Simulation summary

Calculations on the 7-cation-layer α-Al2O3(0001) slab (corundum, R-3c) in vacuum (indexed on a 4.8 × 4.8 × 13.0 Å cell, 2×2 cell, bare, doped with 2 N for O and 1 O vacancy per 78 Å² cell, dopants in the outermost cation layer) with r2SCAN on r2SCAN+rVV10 geometries (remark: the same calculation in r2SCAN+rVV10 missed its lab check) yield a segregation energy from the film's middle (negative if favorable) of -0.558 eV per N.
Calculations on a free-standing (010) film of 6 cation layers cut from polar orthorhombic (Pca21) HfO2 (polar axis c, 2×1 cell, bare, doped with 2 N for O and 1 O vacancy per 53 Å² cell, dopants in the outermost cation layer at the face with the higher vacuum level before doping) with PBEsol on r2SCAN+rVV10 geometries (remark: the same calculation in r2SCAN+rVV10 missed its lab check; the doped film is only metastable with the dopants in the middle; includes a rearrangement of a face with the dopants in the middle) yield a segregation energy from the film's middle (negative if favorable) of -0.094 eV per N.
With r2SCAN+rVV10, we obtain for a free-standing (100) film of 6 cation layers cut from β (C2/m) Ga2O3 (indexed on a 12.2 × 3.0 × 5.8 Å cell, 2×1 cell, bare, doped with 2 N for O and 1 O vacancy per 35 Å² cell, dopants in the second cation layer) (remark: this method missed its lab check) a segregation energy from the film's middle (negative if favorable) of 0.370 eV per N.
With one-shot HSE06 on r2SCAN+rVV10 orbitals and geometries, we obtain for an unsupported (0001)-oriented slab of 6 cation layers from the P-3m1 hexagonal polymorph of La2O3 (indexed on a 3.9 × 3.9 × 6.1 Å cell, 2×2 cell, bare, doped with 2 N for O and 1 O vacancy per 53 Å² cell, dopants in the second cation layer) (remark: the same calculation in r2SCAN+rVV10 missed its lab check) a segregation energy from the film's middle (negative if favorable) of 0.030 eV per N.
With PBEsol on r2SCAN+rVV10 geometries, we obtain for an unsupported 6-cation-layer (111) slab cleaved from ferroelectric o-Hf0.5Zr0.5O2 (Pca21) (polar axis c, Hf and Zr in alternate planes, with 1 × (OH⁻ added on the positive face and H⁺ added on the negative face), doped with 2 N for O and 1 O vacancy per 45 Å² cell, dopants in the outermost cation layer at the polarization's positive face) (remark: the same calculation in r2SCAN+rVV10 missed its lab check; includes a lasting rearrangement of the host) a segregation energy from the film's middle (negative if favorable) of -0.898 eV per N.
Calculations on an unsupported 6-cation-layer ZrO2 (111) slab cleaved from the monoclinic P21/c phase (bare, doped with 2 N for O and 1 O vacancy per 49 Å² cell, dopants in the second cation layer) with LDA on r2SCAN+rVV10 geometries (remark: the same calculation in r2SCAN+rVV10 missed its lab check; includes a lasting rearrangement of the host; includes a move of the O vacancy to the surface) yield a segregation energy from the film's middle (negative if favorable) of -0.359 eV per N.
Calculations on a free-standing (10-10) film of 6 cation layers cut from wurtzite (P63mc) ZnO (2×1 cell, bare, doped with 2 N for O and 1 O vacancy per 34 Å² cell, dopants in the second cation layer) with PBEsol on r2SCAN+rVV10 geometries (remark: the same calculation in r2SCAN+rVV10 missed its lab check; unsure, as the film's gap is nearly or fully closed in r2SCAN+rVV10 with the dopants in the middle) yield a segregation energy from the film's middle (negative if favorable) of -0.217 eV per N.